First-principles data

MoO₂Br₂* dissociation to MoOBr₂* + O* on Si/Mo(110) with 10.7 Si atoms/nm², surface cell area 1.12 nm² | RPBE//rev-vdW-DF2 (remark: the barrier may be far too high, as the path may not begin at the reactant's lowest pose; only an estimate, as no saddle converged) | transition-state energy relative to the gas-phase reactant: 0.16 eV | ΔEa,app (covered − clean), with gas-phase reference states: 3.14 eV
a-InGaZnO₄ obtained at a quenching rate of 270 K ps⁻¹, In atom (bonded to 6 O; 3.06 Å from the defect) at an O vacancy holding one H (charge +1; as H on metal; the missing O was bonded to 1 In, 1 Ga and 1 Zn; nearest metals Ga at 2.0 Å, In at 2.1 Å, Zn at 2.7 Å, In at 3.1 Å and Ga at 3.4 Å) | LAK on r²SCAN geometries (remark: such values missed their lab check, which had only other elements; a learned potential made the glass) | ¹¹⁵In quadrupole coupling C_Q (eQV_zz/h): 163 MHz